Computed values

Formula	Space group	Method	Calculated energy gap [eV]	experiment
Sn$_{5}$Te$_{4}$S	R3m, #160	hybrid DFT (HSE06)	0.17	-
Bi$_{2}$GeTe$_{4}$	R$\bar{3}$m, #166	GW (G0W0@r2SCAN)	0.96	band gap 0.18 eV
SnVF$_{4}$	C2/c, #15	hybrid DFT (HSE06)	2.06	-
Na2PbCoO4	I-4, no. 82	r2SCAN+U	0.25	-